{"compound": "beta-tridymite SiO2", "space_group": "P63/mmc", "system": "+2.25% shear strain between [11-20] and [0001]", "method": "mTASK", "remark": "doubtful", "direction-averaged hole mass mh (harmonic mean) [m_e]": 1.438}
{"compound": "Sc5Bi4S", "space_group": "I4/mmm, no. 139", "method": "PET-OMat-S (machine-learned potential)", "C44 [GPa]": 19.50, "ν (Hill average)": 0.292, "polycrystalline longitudinal sound velocity [km/s]": 3.709, "S-wave velocity of the polycrystalline material [km/s]": 2.010, "θD from elastic constants [K]": 226.3}
{"compound": "BaAg2GeSSe3", "space_group": "Cm, no. 8", "system": "-0.75% uniaxial strain along [100]", "method": "PBEsol", "computed bandgap energy [eV]": 0.0}
{"compound": "NbRuCoGa", "space_group": "F-43m, no. 216", "method": "WC", "density of electronic states g(E) within roughly 0.2 eV on either side of the Fermi level [states/eV per atom]": 0.549, "average Fermi velocity [10⁵ m/s]": 2.585, "degree of spin polarisation around EF [%]": 79.14, "max. atomic spin moment ms [Bohr magnetons]": 0.834}
{"compound": "Nb2WSi3C6", "space_group": "P3m1", "system": "-1% uniaxial strain along [1-100]", "method": "PBEsol", "density of electronic states g(E) within roughly 0.4 eV on either side of the Fermi level [states/eV per atom]": 0.291, "strain-induced change in total energy [meV/atom]": 1.079, "uniaxial stress σ (positive in tension) [GPa]": -2.918}
{"compound": "Li2AgCl", "space_group": "Cmcm, no. 63", "method": "HSE06", "computed bandgap energy [eV]": 0.0}
{"compound": "V2WAl", "space_group": "P4_2/mmc, no. 131", "method": "LAK", "density of electronic states g(E) within roughly 0.2 eV on either side of the Fermi level [states/eV per atom]": 1.032}
{"compound": "NiCuAl2", "space_group": "P4/mmm, no. 123", "method": "PET-OMat-S (machine-learned potential)", "ΔHf [eV/atom]": -0.4}